{"formula": "low-density non-crystalline InGaZnO4 (mass density 4.75 g/cm³)", "case": "O atom (bonded to 1 In, 1 Ga and 1 Zn; 2.79 Å from the defect) at an O vacancy (charge +2; the missing O was bonded to 1 In, 1 Ga and 1 Zn; nearest metals In at 2.3 Å, Zn at 2.4 Å, Ga at 2.7 Å, Zn at 2.9 Å and Zn at 3.5 Å)", "xc": "r²SCAN", "remark": "not checked against measurements; a learned potential made the glass; includes a lasting rearrangement of the glass; without the cell's charged background, about 0.2 eV higher per unit of positive charge; with the core hole its sign may differ", "initial-state O 1s binding-energy shift (relative to its element's mean in the defect-free film) [eV]": 0.34, "initial-state O 1s binding-energy shift (relative to the same atom without the defect) [eV]": 0.38}